{"compound": "CrAuSn4", "space_group": "P4/mcc", "method": "r²SCAN", "Vzz at the Au nucleus [×10²¹ V/m²]": 5.34, "EFG asymmetry parameter η at the Au site": 0.00}
{"compound": "trigonal HgVAsO6", "space_group": "P312", "method": "r²SCAN", "Vzz at the Hg nucleus [×10²¹ V/m²]": -4.45, "EFG asymmetry parameter η at the Hg site": 0.00, "Hg quadrupolar coupling magnitude [MHz]": 41.6, "frequency of the uppermost Hg NQR line [MHz]": 20.8}
{"compound": "monoclinic Ca3Au2Si4", "space_group": "C2/m", "method": "r²SCAN", "Vzz at the Au nucleus [×10²¹ V/m²]": 37.6, "EFG asymmetry parameter η at the Au site": 0.30, "Au quadrupolar coupling magnitude [MHz]": 497, "frequency of the uppermost Au NQR line [MHz]": 252}
{"compound": "triclinic HgPuH2Cl8", "space_group": "P-1", "method": "r2SCAN+rVV10", "Vzz at the Hg nucleus [×10²¹ V/m²]": 14.2, "EFG asymmetry parameter η at the Hg site": 0.35, "Hg quadrupolar coupling magnitude [MHz]": 133, "frequency of the uppermost Hg NQR line [MHz]": 67.6}
{"compound": "monoclinic Sr4Pt2Ga3", "space_group": "C2/m", "method": "r²SCAN", "Vzz at the Pt nucleus [×10²¹ V/m²]": 16.0, "EFG asymmetry parameter η at the Pt site": 0.16}
{"compound": "orthorhombic LaPtAg", "space_group": "Pnma", "method": "r²SCAN", "Vzz at the Pt nucleus [×10²¹ V/m²]": -26.4, "EFG asymmetry parameter η at the Pt site": 0.77}
{"compound": "trigonal La2IrPd3In2", "space_group": "P3m1", "method": "r²SCAN", "Vzz at the Ir nucleus [×10²¹ V/m²]": 13.1, "EFG asymmetry parameter η at the Ir site": 0.00, "Ir quadrupolar coupling magnitude [MHz]": 259, "frequency of the uppermost Ir NQR line [MHz]": 129}
{"compound": "monoclinic Zr2IrSi", "space_group": "P2_1/m", "method": "r²SCAN", "Vzz at the Ir nucleus [×10²¹ V/m²]": 13.9, "EFG asymmetry parameter η at the Ir site": 0.32, "Ir quadrupolar coupling magnitude [MHz]": 275, "frequency of the uppermost Ir NQR line [MHz]": 140}